Relaxed structures from a DFT study of a Ge vacancy near the interface of SiO2 on Si0.75Ge0.25(110) strained to Si

They can include metastable forms and reference structures, such as a clean host or a free molecule. Learned potentials proposed many of the starting structures, and made any amorphous part.

A periodic cell (Ge23H6O73Si128, charge -4), relaxed in r2SCAN:
230
Lattice="10.8886 0 0 0 11.5491 0 -0.1192 0.8476 31.2664" pbc="T T T"
Si 1.465 0.323 0.64
Si 1.487 4.092 0.562
Si 7.931 6.066 0.641
Si 7.899 2.151 0.658
Si 2.839 6.033 0.695
Si 1.437 7.894 0.653
Si 2.696 9.878 0.726
Si 6.599 0.206 0.848
Si 2.873 2.196 0.781
Si 6.679 8.029 0.849
Si 8.043 9.925 0.81
Si 6.647 4.124 0.854
Si 10.859 0.305 2.511
Si 9.451 2.199 2.464
Si 10.876 4.114 2.451
Si 9.453 6.015 2.474
Ge 10.863 7.947 2.558
Si 9.497 9.927 2.624
Si 3.999 6.043 2.726
Si 3.957 9.907 2.712
Si 5.327 0.245 2.785
Si 4.012 2.173 2.789
Ge 5.375 4.115 2.835
Ge 5.366 7.993 2.807
Si 1.196 0.272 4.55
Si 8.137 2.197 4.484
Si 1.253 4.17 4.484
Si 8.166 6.049 4.516
Si 6.753 0.299 4.627
Ge 2.576 2.201 4.648
Si 2.634 6.047 4.616
Si 1.266 7.941 4.595
Ge 8.15 9.911 4.621
Si 6.83 4.135 4.691
Si 6.793 7.951 4.695
Ge 2.605 9.903 4.654
Si 10.828 0.257 6.532
Ge 9.445 2.193 6.51
Ge -0.025 4.169 6.514
Si 4.048 6.068 6.527
Si 9.467 6.099 6.484
Si 10.837 7.99 6.529
Si 5.424 0.28 6.574
Ge 4.038 2.235 6.613
Si 5.443 4.168 6.593
Si 5.405 7.992 6.598
Si 4.046 9.921 6.581
Si 9.484 9.903 6.594
Si 1.312 8.02 8.44
Ge 1.304 0.304 8.517
Si 6.766 0.302 8.496
Si 8.098 2.221 8.503
Si 1.321 4.14 8.507
Si 6.742 4.127 8.536
Ge 2.707 6.082 8.517
Ge 8.101 6.076 8.454
Si 2.708 9.903 8.526
Si 8.111 9.93 8.513
Si 2.68 2.243 8.577
Si 6.729 8.029 8.551
Si 9.438 2.264 10.439
Si -0.018 4.119 10.439
Ge 9.514 6.091 10.438
Si -0.024 8.067 10.366
Si 9.466 9.935 10.436
Ge 5.421 0.285 10.475
Si 10.803 0.319 10.493
Si 4.014 2.221 10.5
Ge 5.384 4.173 10.52
Si 4.015 6.117 10.511
Si 5.41 7.991 10.508
Si 4.036 9.889 10.485
Si 1.366 4.181 12.343
Si 1.315 8.009 12.265
Si 2.679 2.226 12.428
Si 8.073 2.309 12.391
Si 2.728 9.908 12.435
Si 1.374 11.82 12.355
Si 6.855 11.877 12.401
Ge 8.105 6.086 12.459
Si 6.656 7.993 12.521
Ge 8.164 9.861 12.459
Si 6.619 4.219 12.581
Ge 2.77 6.121 12.557
Si 5.528 0.41 14.305
Si 4.081 2.226 14.348
Ge 9.568 2.2 14.259
Si 0.073 4.127 14.303
Si 9.602 6.059 14.327
Si 0.184 7.877 14.305
Ge 0.037 11.722 14.335
Si 5.242 8.024 14.438
Si 9.603 9.742 14.4
Si 4.177 10.088 14.354
Si 5.172 4.285 14.601
Ge 2.667 7.554 15.033
Si 3.426 5.479 15.909
Si 1.616 4.007 16.109
Ge 8.144 6.078 16.232
Si 6.842 11.789 16.249
Si 2.771 1.972 16.272
Ge 8.245 2.182 16.273
Si 6.807 4.094 16.292
Si 6.698 8.025 16.324
Si 2.849 9.721 16.288
Si 8.167 9.853 16.274
Si 1.402 11.606 16.311
Si 0.275 4.23 17.984
Si 9.809 2.297 18.09
Si 4.195 5.863 18.12
Si 9.629 6.022 18.072
Si 4.176 2.112 18.184
Si 0.024 7.977 18.155
Si 9.491 9.836 18.205
Si 0.005 11.717 18.212
Si 5.496 11.72 18.192
Si 5.589 4.013 18.294
Si 5.352 7.888 18.321
Si 4.037 9.895 18.347
H 3.294 2.1 19.396
O 8.875 2.696 19.41
O 8.72 5.444 19.37
O 3.093 5.906 19.355
O 1.032 4.29 19.486
O 6.468 11.693 19.547
O 6.553 3.923 19.65
O 8.569 10.045 19.592
O 0.897 11.581 19.616
O 3.145 10.198 19.743
O 6.174 7.631 19.778
Si 8.141 4.043 19.921
Si 1.943 5.337 20.319
Si 0.273 7.906 20.445
Si 7.466 10.816 20.448
Si 1.785 10.598 20.539
O 1.101 6.559 20.95
O 1.044 9.25 21.033
H 9.924 7.882 21.266
Si 6.174 8.153 21.286
O 6.687 9.687 21.333
O 8.413 4.044 21.507
O 8.119 11.85 21.525
O 2.596 4.542 21.584
O 1.992 11.424 21.939
O 4.691 8.157 21.975
O 7.044 7.182 22.287
O 3.099 2.11 22.549
O 5.001 3.955 22.549
Si 3.393 3.7 22.664
Si 7.732 0.799 23
O 6.62 1.963 23.022
Si 8.799 4.558 22.952
Si 2.121 0.959 23.115
O 9.242 6.12 23.05
O 10.043 3.709 23.523
Si 8.151 7.242 23.474
Si 6.12 3.386 23.58
Si 4.503 8.3 23.568
O 0.74 1.632 23.664
O 8.474 8.835 23.672
O 9.058 1.267 23.778
O 7.421 4.324 23.808
O 7.071 11.135 23.813
O 3.285 9.278 23.933
H 0.5 9.592 24.009
Si 10.25 2.258 24.202
O 2.967 4.065 24.205
O 4.138 6.843 24.198
O 5.867 8.88 24.242
Si 7.273 9.67 24.41
O 2.746 11.762 24.425
O 0.863 9.895 24.846
Si 2.445 10.244 24.919
O 5.358 3.265 25.023
O 7.819 6.818 25.032
Si 3.899 3.789 25.508
Si 3.603 6.679 25.72
O 10.136 2.489 25.815
O 2.001 6.93 25.812
O 7.617 9.874 25.98
O 10.268 7.119 26.111
O 9.051 4.847 26.329
O 4 5.214 26.284
Si 8.793 6.446 26.276
O 3.24 2.675 26.463
O 2.884 10.025 26.469
H 6.69 12.213 26.459
O 4.354 7.825 26.566
Si 0.796 7.043 26.885
Si 9.462 3.415 26.965
Si 6.786 10.852 26.985
O 5.322 10.237 27.173
Si 4.066 9.255 27.267
O 8.131 2.776 27.64
O 8.112 7.016 27.624
O 1.362 1.319 27.772
O 1.011 8.32 27.837
Si 2.645 2.287 27.908
O 0.877 5.776 27.868
O 10.48 3.597 28.21
O 7.485 10.867 28.439
O 9.864 12.025 28.549
O 2.184 3.649 28.657
O 9.691 9.428 28.698
O 3.741 1.491 28.794
Si 0.803 4.481 28.81
O 3.836 8.876 28.824
O 7.354 4.94 28.898
Si 7.44 3.342 29.002
Si 7.396 6.539 28.991
Si 0.372 9.182 29.031
Si 0.543 12.129 28.956
O 5.917 2.828 29.062
O 5.887 7.135 29.059
O 1.122 10.619 29.082
Si 8.937 10.806 29.102
Si 4.738 7.98 29.848
Si 4.778 2.058 29.908
O 8.292 2.915 30.317
O 8.28 6.974 30.284
O 0.669 1.329 30.378
O 0.569 4.875 30.352
O 0.505 8.504 30.481
O 3.745 6.979 30.64
O 8.848 10.89 30.701
O 5.486 0.892 30.766
O 5.494 8.994 30.843
H 3.513 10.747 30.843
O 3.953 3.041 30.882
H 5.559 5.016 30.995

A periodic cell (Ge23H6O73Si128, charge -3, net moment 1 μB), relaxed in r2SCAN:
230
Lattice="10.8886 0 0 0 11.5491 0 -0.1192 0.8476 31.2664" pbc="T T T"
Si 1.501 4.094 0.545
Si 1.499 0.325 0.641
Si 7.947 2.159 0.64
Si 7.978 6.08 0.631
Si 2.863 6.035 0.689
Si 1.47 7.901 0.669
Si 2.736 9.883 0.728
Si 2.903 2.207 0.783
Si 6.698 4.135 0.846
Si 8.076 9.934 0.818
Si 6.636 0.218 0.854
Si 6.717 8.032 0.854
Si 0.021 0.305 2.523
Si 9.504 2.199 2.461
Si 0.032 4.117 2.46
Si 9.504 6.022 2.474
Ge 0.026 7.952 2.59
Si 9.547 9.929 2.631
Si 4.04 6.043 2.718
Si 4.005 9.906 2.712
Si 5.369 0.25 2.794
Si 4.058 2.181 2.793
Ge 5.425 4.12 2.826
Ge 5.411 7.991 2.812
Si 8.19 2.189 4.483
Si 1.304 4.162 4.498
Si 8.226 6.042 4.521
Si 1.258 0.269 4.56
Si 6.807 0.289 4.634
Si 2.689 6.045 4.617
Si 1.319 7.941 4.636
Ge 8.209 9.901 4.632
Ge 2.637 2.2 4.664
Si 6.884 4.126 4.677
Si 6.848 7.941 4.693
Ge 2.666 9.9 4.659
Si 0.001 0.242 6.541
Ge 9.501 2.171 6.504
Ge 0.023 4.152 6.523
Si 4.109 6.042 6.519
Si 9.527 6.088 6.5
Si 5.491 0.254 6.59
Ge 4.105 2.21 6.621
Si 5.505 4.145 6.581
Si 0.012 7.975 6.591
Si 5.467 7.971 6.598
Si 4.109 9.898 6.588
Si 9.545 9.887 6.613
Ge 1.379 0.269 8.513
Si 6.831 0.265 8.522
Si 8.165 2.19 8.496
Si 1.375 4.106 8.518
Si 6.816 4.104 8.517
Ge 2.757 6.052 8.498
Ge 8.171 6.063 8.476
Si 1.369 7.996 8.535
Si 2.776 9.873 8.535
Si 8.189 9.896 8.542
Si 2.748 2.217 8.581
Si 6.789 8.008 8.553
Si 9.526 2.194 10.424
Si 0.027 4.092 10.45
Si 4.127 6.085 10.449
Si 4.075 2.197 10.514
Ge 5.478 4.134 10.492
Ge 9.583 6.075 10.469
Si 0.075 8.024 10.52
Si 5.485 7.989 10.517
Si 4.081 9.864 10.499
Si 9.554 9.892 10.477
Si -0.001 11.822 10.485
Ge 5.476 11.799 10.497
Si 8.154 2.195 12.342
Si 2.715 2.189 12.429
Si 1.357 4.111 12.395
Ge 2.724 6.075 12.358
Si 2.752 9.895 12.441
Si 1.38 11.801 12.406
Si 6.842 4.13 12.458
Ge 8.231 6.091 12.509
Si 1.349 8.018 12.529
Si 6.789 8 12.495
Ge 8.289 9.853 12.518
Si 6.859 11.802 12.463
Si 4.097 2.181 14.339
Ge 9.533 2.211 14.265
Si 0.013 4.147 14.333
Si 5.431 4.112 14.342
Si 5.443 11.809 14.344
Ge 4.054 6.081 14.396
Si 9.73 6.189 14.409
Si 5.403 8.05 14.414
Ge 0.029 11.778 14.397
Si 9.712 9.717 14.511
Si 4 9.945 14.454
Si 0.503 7.935 14.779
Si 2.382 6.278 16.108
Si 1.47 4.142 16.17
Si 6.781 4.145 16.243
Ge 8.163 6.094 16.234
Si 2.766 2.192 16.273
Ge 8.182 2.199 16.27
Si 2.418 9.748 16.252
Si 8.151 9.88 16.288
Si 6.788 11.793 16.267
Si 6.71 8.022 16.382
Si 1.375 11.856 16.37
Si 3.842 6.082 18.022
Si 0.153 4.237 18.074
Si 5.373 4.209 18.129
Si 9.57 6.071 18.137
Si 4.137 2.213 18.182
Si 9.631 2.363 18.178
Si -0.018 8.011 18.2
Si 3.826 9.946 18.228
Si 9.453 9.887 18.221
Si 5.365 11.751 18.153
Si 5.206 7.966 18.284
Si 10.802 11.822 18.265
O 8.526 2.82 19.343
H 3.236 2.217 19.378
O 8.618 5.574 19.427
O 1.007 4.334 19.519
O 6.311 4.284 19.512
O 3.061 5.997 19.487
O 6.298 11.622 19.526
O 8.499 10.104 19.579
O 3.016 10.234 19.676
O 0.785 11.645 19.675
O 5.99 7.67 19.752
Si 7.884 4.21 19.882
Si 1.876 5.391 20.389
Si 7.356 10.822 20.431
Si 0.189 7.946 20.496
Si 1.704 10.638 20.545
O 0.99 6.589 21.01
O 0.969 9.293 21.059
H 9.828 7.948 21.294
Si 6.064 8.159 21.273
O 6.627 9.673 21.324
O 8.096 4.125 21.478
O 7.981 11.893 21.486
O 2.514 4.587 21.653
O 1.988 11.443 21.937
O 4.6 8.19 21.994
O 6.95 7.184 22.261
O 3.054 2.142 22.571
O 4.939 3.992 22.588
Si 3.332 3.732 22.708
Si 8.665 4.567 22.894
Si 7.643 0.808 22.985
O 6.548 1.985 23.044
O 9.152 6.115 22.994
Si 2.076 0.98 23.116
O 9.921 3.667 23.355
Si 8.082 7.254 23.431
O 0.673 1.643 23.612
Si 6.058 3.406 23.611
Si 4.444 8.32 23.591
O 8.41 8.848 23.619
O 8.994 1.233 23.752
O 6.984 11.137 23.788
O 7.362 4.333 23.86
O 3.235 9.301 23.979
Si 10.171 2.264 24.122
H 0.43 9.621 24.103
O 4.098 6.857 24.218
O 2.91 4.08 24.253
O 5.821 8.879 24.254
Si 7.224 9.678 24.386
O 2.676 11.79 24.442
O 0.822 9.911 24.931
O 7.806 6.85 25.011
Si 2.402 10.275 24.962
O 5.308 3.273 25.056
Si 3.858 3.808 25.544
O 10.091 2.546 25.733
Si 3.575 6.695 25.743
O 1.974 6.943 25.828
O 7.609 9.89 25.948
O 10.254 7.16 26.125
O 9.043 4.888 26.316
O 3.971 5.233 26.317
Si 8.778 6.484 26.255
O 3.217 2.687 26.501
O 2.872 10.069 26.506
H 6.703 12.229 26.466
O 4.322 7.844 26.59
Si 9.453 3.446 26.92
Si 0.778 7.062 26.903
Si 6.791 10.86 26.971
O 5.325 10.251 27.166
Si 4.06 9.284 27.28
O 8.132 2.8 27.615
O 8.092 7.043 27.608
O 1.364 1.319 27.804
Si 2.638 2.296 27.943
O 0.855 5.792 27.887
O 1.022 8.324 27.873
O 10.484 3.596 28.166
O 7.493 10.855 28.428
O 9.867 12.027 28.559
O 2.17 3.654 28.698
O 9.698 9.423 28.718
O 3.743 1.508 28.831
Si 0.783 4.484 28.807
O 3.858 8.913 28.847
O 7.379 4.956 28.91
Si 7.46 3.357 28.986
Si 7.411 6.557 28.983
Si 0.54 12.13 28.978
O 5.936 2.843 29.067
O 5.901 7.148 29.073
Si 0.377 9.185 29.06
O 1.123 10.623 29.127
Si 8.939 10.804 29.099
Si 4.803 2.076 29.917
Si 4.759 8.002 29.853
O 8.317 2.918 30.299
O 8.306 6.993 30.274
O 0.666 1.334 30.404
O 0.544 4.865 30.361
O 0.507 8.514 30.519
O 3.769 6.993 30.644
O 8.855 10.9 30.7
O 5.519 0.914 30.781
H 3.552 10.75 30.846
O 3.995 3.065 30.905
O 5.521 9.002 30.863
H 5.604 5.031 30.994

A periodic cell (Ge23H6O73Si128, charge -3, net moment 1 μB), relaxed in r2SCAN:
230
Lattice="10.8886 0 0 0 11.5491 0 -0.1192 0.8476 31.2664" pbc="T T T"
Si 1.5 4.096 0.562
Si 7.951 6.08 0.647
Si 1.486 0.326 0.655
Si 7.922 2.153 0.658
Si 2.848 6.038 0.713
Si 1.452 7.902 0.663
Si 2.716 9.882 0.742
Si 6.602 0.213 0.837
Si 2.892 2.202 0.789
Si 8.055 9.937 0.815
Si 6.673 4.132 0.855
Si 6.691 8.035 0.866
Si 10.872 0.293 2.523
Si 9.469 2.188 2.481
Si -0.001 4.108 2.458
Si 9.471 6.012 2.485
Ge -0.009 7.944 2.579
Si 9.51 9.92 2.634
Si 3.972 9.901 2.731
Si 5.341 0.237 2.785
Si 4.038 2.171 2.799
Ge 5.395 4.116 2.836
Si 4.01 6.038 2.75
Ge 5.38 7.988 2.826
Si 8.144 2.172 4.496
Si 1.259 4.145 4.502
Si 8.182 6.027 4.529
Si 1.207 0.255 4.568
Si 6.763 0.269 4.637
Si 2.647 6.026 4.649
Si 1.272 7.917 4.639
Ge 8.163 9.879 4.634
Ge 2.594 2.181 4.658
Si 6.838 4.11 4.699
Si 6.799 7.922 4.721
Ge 2.614 9.882 4.671
Ge 9.441 2.141 6.524
Ge 10.852 4.122 6.521
Si 9.469 6.058 6.5
Si 5.431 0.217 6.588
Si 10.825 0.209 6.55
Ge 4.043 2.173 6.626
Si 5.442 4.113 6.599
Si 4.042 6.009 6.574
Si 5.401 7.932 6.622
Si 10.843 7.945 6.582
Si 4.043 9.863 6.609
Si 9.482 9.851 6.622
Si 8.093 2.15 8.517
Si 1.301 4.066 8.522
Si 6.739 4.064 8.546
Ge 8.1 6.015 8.466
Si 1.304 7.947 8.523
Si 8.115 9.845 8.544
Ge 1.298 11.771 8.533
Si 6.765 11.769 8.523
Si 2.666 2.175 8.577
Ge 2.693 6.002 8.578
Si 6.712 7.952 8.588
Si 2.705 9.828 8.554
Si 3.995 2.156 10.502
Si 9.438 2.156 10.454
Si -0.036 4.037 10.454
Ge 5.379 4.098 10.517
Ge 9.506 6.013 10.457
Si 0.002 7.959 10.494
Si 4.02 9.801 10.518
Si 9.46 9.818 10.483
Ge 5.384 11.763 10.481
Si 10.793 11.763 10.505
Si 3.993 6.029 10.6
Si 5.388 7.902 10.554
Si 2.669 2.146 12.434
Si 8.07 2.185 12.389
Si 1.339 4.092 12.359
Si 1.357 11.745 12.377
Si 6.773 11.777 12.431
Si 6.675 4.091 12.526
Ge 8.093 6.006 12.452
Si 1.325 7.912 12.451
Si 2.695 9.818 12.465
Ge 8.074 9.783 12.461
Si 6.593 7.866 12.588
Ge 2.765 5.991 12.695
Si 4.093 2.096 14.33
Ge 9.561 2.185 14.25
Si 0.058 4.121 14.313
Si 9.571 6.04 14.322
Si 5.418 11.73 14.338
Si 0.03 7.952 14.415
Si 4.035 9.82 14.44
Si 9.507 9.805 14.385
Ge 0.024 11.732 14.351
Si 5.288 4.113 14.474
Si 5.192 7.768 14.593
Si 3.691 5.813 15.309
Si 1.762 4.278 15.963
Si 6.83 4.015 16.232
Ge 8.106 6.028 16.202
Ge 8.255 2.123 16.257
Si 2.784 2.172 16.251
Ge 1.542 7.755 16.313
Si 8.116 9.871 16.267
Si 1.391 11.837 16.326
Si 6.783 11.779 16.257
Si 6.72 7.999 16.392
Si 2.672 9.878 16.38
Si 4.204 5.936 17.794
Si 0.353 4.274 17.857
Si 9.624 5.982 17.994
Si 9.824 2.359 18.053
Si 10.798 8.006 18.13
Si 9.481 9.959 18.148
Si 4.178 2.19 18.178
Si 5.589 4.082 18.188
Si 0.022 11.816 18.23
Si 5.467 11.767 18.204
Si 5.325 7.909 18.321
Si 4.01 9.94 18.352
O 3.038 5.836 18.991
O 8.887 2.824 19.343
H 3.287 2.208 19.383
O 1.015 4.294 19.408
O 8.783 5.54 19.368
O 6.555 4.081 19.55
O 6.467 11.704 19.536
O 8.593 10.079 19.558
O 0.905 11.602 19.623
O 6.09 7.621 19.796
O 3.163 10.234 19.778
Si 8.133 4.15 19.88
Si 2.04 5.316 20.134
Si 0.397 7.889 20.396
Si 7.479 10.832 20.429
Si 1.797 10.634 20.557
O 1.301 6.586 20.816
O 1.06 9.262 21.003
H 10.002 7.76 21.12
Si 6.147 8.173 21.293
O 6.718 9.686 21.299
O 2.751 4.543 21.383
O 8.354 4.116 21.471
O 8.141 11.864 21.5
O 4.674 8.238 21.99
O 1.972 11.433 21.967
O 7.01 7.198 22.296
O 3.106 2.131 22.473
O 5.054 3.951 22.485
Si 3.444 3.717 22.556
Si 8.784 4.588 22.922
Si 7.764 0.809 22.982
O 6.66 1.978 23.007
O 9.227 6.151 23.031
Si 2.14 1.004 23.111
O 10.031 3.721 23.457
Si 8.128 7.257 23.476
Si 6.138 3.395 23.556
Si 4.497 8.361 23.586
O 0.77 1.69 23.658
O 8.471 8.847 23.659
O 9.098 1.262 23.756
O 7.429 4.34 23.808
O 7.088 11.149 23.785
O 3.284 9.34 23.962
O 2.985 4.107 24.086
H 0.488 9.709 24.089
Si 10.261 2.292 24.176
O 4.122 6.896 24.186
O 5.871 8.916 24.261
Si 7.285 9.696 24.409
O 2.783 11.829 24.425
O 0.884 9.994 24.916
O 5.336 3.276 24.974
O 7.81 6.838 25.035
Si 2.472 10.322 24.955
Si 3.869 3.814 25.425
Si 3.575 6.707 25.7
O 10.137 2.54 25.785
O 1.973 6.955 25.79
O 7.652 9.914 25.97
O 10.255 7.17 26.12
O 3.964 5.226 26.222
O 9.058 4.886 26.333
Si 8.788 6.482 26.282
O 3.188 2.71 26.384
O 2.933 10.097 26.496
H 6.653 12.219 26.462
O 4.319 7.832 26.577
Si 0.789 7.083 26.884
Si 9.475 3.45 26.954
Si 6.806 10.864 26.993
O 5.375 10.189 27.213
Si 4.079 9.265 27.29
O 8.152 2.803 27.639
O 8.101 7.054 27.626
O 1.383 1.346 27.775
O 1.036 8.36 27.831
Si 2.659 2.33 27.86
O 0.866 5.823 27.876
O 10.503 3.62 28.193
O 7.521 10.91 28.437
O 2.209 3.694 28.615
O 9.896 12.058 28.574
O 3.784 1.554 28.732
O 9.721 9.458 28.707
Si 0.822 4.51 28.794
O 3.84 8.882 28.846
O 7.413 4.967 28.922
Si 7.475 3.368 29.008
Si 7.412 6.566 29.002
Si 0.402 9.212 29.035
Si 0.577 12.157 28.966
O 5.944 2.881 29.08
O 5.892 7.135 29.08
O 1.155 10.647 29.1
Si 8.966 10.835 29.111
Si 4.792 2.094 29.885
Si 4.747 7.986 29.866
O 8.32 2.919 30.323
O 0.598 4.877 30.347
O 8.293 7.017 30.292
O 0.712 1.357 30.391
O 0.536 8.522 30.484
O 3.761 6.985 30.668
O 8.862 10.903 30.711
O 5.495 0.924 30.75
O 3.945 3.051 30.87
O 5.507 9 30.862
H 3.537 10.753 30.863
H 5.579 5.016 31.002

A periodic cell (Ge23H6O73Si128, charge -2), relaxed in r2SCAN:
230
Lattice="10.8886 0 0 0 11.5491 0 -0.1192 0.8476 31.2664" pbc="T T T"
Si 1.509 4.094 0.536
Si 1.509 0.324 0.636
Si 7.958 2.161 0.634
Si 7.99 6.083 0.625
Si 2.872 6.036 0.681
Si 1.478 7.902 0.667
Si 2.747 9.883 0.72
Si 2.913 2.21 0.781
Si 6.71 4.137 0.843
Si 6.727 8.034 0.849
Si 8.085 9.938 0.817
Si 6.644 0.221 0.856
Si 0.03 0.305 2.527
Si 9.517 2.203 2.464
Si 0.043 4.123 2.465
Si 9.516 6.027 2.472
Ge 0.039 7.954 2.592
Si 9.558 9.928 2.633
Si 4.05 6.044 2.714
Si 4.017 9.905 2.706
Si 5.375 0.252 2.796
Si 4.068 2.186 2.797
Ge 5.436 4.124 2.823
Ge 5.423 7.991 2.808
Si 8.195 2.194 4.484
Si 1.314 4.16 4.506
Si 8.239 6.044 4.52
Si 1.271 0.271 4.566
Si 6.814 0.29 4.637
Si 2.701 6.047 4.614
Si 1.328 7.944 4.638
Ge 8.22 9.905 4.631
Ge 2.65 2.201 4.669
Si 6.888 4.13 4.679
Si 6.856 7.945 4.691
Ge 2.68 9.901 4.654
Si 0.009 0.246 6.543
Ge 9.507 2.17 6.499
Ge 0.027 4.149 6.526
Si 4.114 6.044 6.52
Si 9.538 6.088 6.502
Si 5.498 0.255 6.59
Ge 4.114 2.208 6.623
Si 5.509 4.148 6.582
Si 0.02 7.979 6.597
Si 5.474 7.971 6.597
Si 4.116 9.897 6.585
Si 9.554 9.889 6.617
Ge 1.388 0.269 8.516
Si 6.839 0.261 8.522
Si 8.169 2.19 8.489
Si 1.384 4.105 8.522
Si 6.823 4.106 8.519
Ge 2.764 6.054 8.497
Ge 8.177 6.066 8.475
Si 1.376 7.995 8.545
Si 2.784 9.872 8.53
Si 8.198 9.893 8.547
Si 2.763 2.219 8.583
Si 6.793 8.006 8.556
Si 9.525 2.192 10.42
Si 0.027 4.09 10.448
Si 4.135 6.085 10.445
Si 4.092 2.199 10.522
Ge 5.492 4.141 10.5
Ge 9.585 6.074 10.472
Si 0.079 8.018 10.534
Si 5.494 7.988 10.522
Si 4.09 9.863 10.492
Si 9.559 9.886 10.482
Si -0.001 11.819 10.483
Ge 5.488 11.793 10.501
Si 8.147 2.193 12.338
Ge 2.728 6.071 12.348
Si 2.716 2.189 12.426
Si 1.356 4.109 12.392
Si 2.757 9.9 12.424
Si 1.381 11.803 12.402
Si 6.854 4.139 12.471
Ge 8.259 6.101 12.529
Si 1.367 8.019 12.541
Si 6.796 7.995 12.504
Ge 8.305 9.839 12.533
Si 6.867 11.79 12.472
Si 4.095 2.178 14.335
Ge 9.518 2.216 14.259
Si 0.008 4.141 14.33
Si 5.431 4.106 14.345
Si 5.44 11.807 14.343
Ge 4.057 6.074 14.381
Si 9.767 6.201 14.44
Si 5.401 8.045 14.418
Si 3.998 9.941 14.433
Ge 0.022 11.794 14.387
Si 9.736 9.721 14.535
Si 0.584 7.96 14.831
Si 2.369 6.245 16.077
Si 1.452 4.115 16.172
Si 6.779 4.145 16.244
Ge 8.162 6.094 16.234
Si 2.376 9.761 16.206
Si 2.772 2.184 16.273
Ge 8.175 2.198 16.267
Si 8.146 9.88 16.289
Si 6.781 11.791 16.263
Si 6.706 8.02 16.386
Si 1.346 11.873 16.368
Si 3.816 6.086 18.014
Si 0.143 4.235 18.085
Si 5.359 4.209 18.122
Si 9.562 6.073 18.14
Si 5.337 11.734 18.134
Si 4.133 2.207 18.186
Si 9.611 2.368 18.184
Si -0.032 8.018 18.202
Si 3.783 9.922 18.206
Si 9.436 9.89 18.228
Si 5.19 7.961 18.281
Si 10.782 11.827 18.276
O 8.488 2.831 19.325
H 3.224 2.211 19.376
O 8.609 5.582 19.427
O 0.999 4.33 19.525
O 6.29 4.315 19.505
O 3.039 6 19.475
O 6.249 11.568 19.51
O 8.479 10.1 19.578
O 2.988 10.223 19.652
O 0.773 11.649 19.675
O 5.96 7.669 19.751
Si 7.863 4.223 19.882
Si 1.867 5.389 20.396
Si 7.327 10.807 20.43
Si 0.182 7.947 20.501
Si 1.692 10.639 20.545
O 0.98 6.59 21.009
O 0.956 9.296 21.059
H 9.811 7.947 21.28
Si 6.043 8.148 21.279
O 6.616 9.657 21.33
O 8.084 4.125 21.472
O 7.941 11.9 21.465
O 2.514 4.591 21.654
O 1.998 11.446 21.927
O 4.578 8.185 21.996
O 6.931 7.171 22.262
O 3.05 2.146 22.57
O 4.935 3.998 22.591
Si 3.329 3.735 22.713
Si 8.659 4.566 22.89
Si 7.629 0.811 22.974
O 6.535 1.986 23.042
O 9.142 6.116 22.983
Si 2.075 0.98 23.112
O 9.918 3.668 23.344
Si 8.068 7.248 23.429
O 0.667 1.639 23.599
Si 6.052 3.408 23.614
Si 4.429 8.319 23.594
O 8.395 8.842 23.609
O 8.989 1.234 23.724
O 6.982 11.137 23.781
O 7.36 4.331 23.858
O 3.215 9.293 23.983
Si 10.166 2.262 24.107
H 0.411 9.614 24.134
O 4.095 6.855 24.224
O 5.807 8.885 24.248
O 2.906 4.081 24.259
Si 7.214 9.677 24.38
O 2.669 11.787 24.438
O 7.804 6.847 25.01
O 0.811 9.916 24.954
Si 2.392 10.275 24.967
O 5.306 3.277 25.059
Si 3.857 3.811 25.548
O 10.084 2.54 25.719
Si 3.578 6.697 25.75
O 1.978 6.946 25.837
O 7.602 9.887 25.942
O 10.258 7.16 26.126
O 9.047 4.886 26.313
O 3.971 5.235 26.325
Si 8.782 6.483 26.25
O 3.219 2.69 26.508
O 2.872 10.072 26.51
H 6.711 12.233 26.463
O 4.327 7.847 26.594
Si 9.456 3.442 26.91
Si 0.779 7.062 26.908
Si 6.793 10.862 26.966
O 5.324 10.262 27.169
Si 4.063 9.289 27.278
O 8.137 2.8 27.613
O 8.1 7.042 27.606
O 1.371 1.316 27.812
Si 2.642 2.297 27.949
O 0.854 5.793 27.895
O 1.022 8.322 27.883
O 10.489 3.59 28.157
O 7.495 10.855 28.425
O 9.871 12.028 28.561
O 2.171 3.652 28.711
O 9.697 9.423 28.726
O 3.747 1.511 28.841
Si 0.782 4.48 28.805
O 3.865 8.918 28.849
O 7.39 4.957 28.921
Si 7.47 3.358 28.983
Si 7.422 6.558 28.981
Si 0.542 12.129 28.981
O 5.946 2.845 29.074
O 5.914 7.151 29.079
Si 0.376 9.185 29.065
O 1.122 10.623 29.142
Si 8.94 10.806 29.096
Si 4.769 8.007 29.848
Si 4.812 2.078 29.918
O 8.328 2.915 30.299
O 8.32 6.994 30.274
O 0.664 1.334 30.412
O 0.54 4.856 30.364
O 0.503 8.515 30.529
O 3.781 6.996 30.644
O 8.859 10.907 30.7
O 5.527 0.917 30.788
H 3.564 10.75 30.839
O 4.01 3.067 30.915
O 5.529 9.006 30.866
H 5.611 5.032 30.996
